Simulation summary

## Ru3Cu2 in P-3m1
DFT (PBE) results
crystallographic density D_x: 9.988 g/cm3
average nearest-neighbor distance: 2.438 Å
cell parameter a: 4.048 Å
lattice parameter c: 5.040 Å
Cu-site bond length averaged over the 11 nearest neighbours: 2.586 Å

## C2Ca-I in I4/mmm
DFT (PBE) results
crystallographic density D_x: 2.207 g/cm3
average nearest-neighbor distance: 1.696 Å
cell parameter a: 3.885 Å
lattice parameter c: 6.393 Å
Ca-site bond length averaged over the 10 nearest neighbours: 2.768 Å
experiment: density 2.22 g/cm³ (specific gravity), a = 3.89, c = 6.38 Å (I, tetragonal)

## Mn2Ni4SiZn in R-3m
DFT (PBEsol) results
crystallographic density D_x: 8.059 g/cm3
average nearest-neighbor distance: 2.403 Å
cell parameter a: 3.997 Å
lattice parameter c: 19.58 Å
Zn-site bond length averaged over the 14 nearest neighbours: 2.621 Å

## Ba in I4/mmm
DFT (PBEsol) results
crystallographic density D_x: 3.908 g/cm3
average nearest-neighbor distance: 4.232 Å
cell parameter a: 4.894 Å
lattice parameter c: 4.872 Å
minimum nearest-neighbour distance for Ba: 4.232 Å
experiment: Ba (bcc, Im-3m): density 3.59 g/cm³ (293 K, X-ray diffraction)

## Ti2CdPb in I4/mmm
DFT (PBE) results
crystallographic density D_x: 8.702 g/cm3
average nearest-neighbor distance: 2.949 Å
cell parameter a: 8.633 Å
lattice parameter c: 8.509 Å

## Ru2Th in Fd-3m, +1% equibiaxial strain in (001)
DFT (r2SCAN) results
crystallographic density D_x: 12.95 g/cm3
average nearest-neighbor distance: 2.832 Å
smallest first-neighbour distance of thorium: 3.122 Å
largest Th–ligand distance in the first coordination shell: 3.307 Å
strain perpendicular to the (001) plane: -1.877 %

## MnAuNiIn in P4/nmm
DFT (PBEsol) results
crystallographic density D_x: 11.41 g/cm3
average nearest-neighbor distance: 2.667 Å

## Co3Ir in P-6m2
DFT (PBE) results
crystallographic density D_x: 12.64 g/cm3
average nearest-neighbor distance: 2.503 Å
cell parameter a: 2.614 Å
lattice parameter c: 8.187 Å
Ir-site bond length averaged over the 12 nearest neighbours: 2.618 Å

## C2MoSi in Amm2, Pm-ordered, unlike-pair fraction 67%
DFT (PBE) results
crystallographic density D_x: 5.180 g/cm3
average nearest-neighbor distance: 1.948 Å

## Cu3Mg2O5 in I-4m2
DFT (PBEsol) results
crystallographic density D_x: 4.646 g/cm3
average nearest-neighbor distance: 1.943 Å
cell parameter a: 3.237 Å
lattice parameter c: 21.79 Å
Cu-site bond length averaged over the 4 nearest neighbours: 1.938 Å

## NiCoPt6 in P4mm
DFT (PBEsol) results
remark: not the ground state
crystallographic density D_x: 19.09 g/cm3
average nearest-neighbor distance: 2.702 Å
cell parameter a: 3.824 Å
lattice parameter c: 7.660 Å
Ni-site bond length averaged over the 12 nearest neighbours: 2.708 Å

## Al2GaP3 in Cmc2_1, Cmc21-ordered, unlike-pair fraction 44%
DFT (PBE) results
crystallographic density D_x: 2.870 g/cm3
average nearest-neighbor distance: 2.380 Å
cell parameter a: 3.889 Å
unit cell dimension b: 20.18 Å
lattice parameter c: 6.388 Å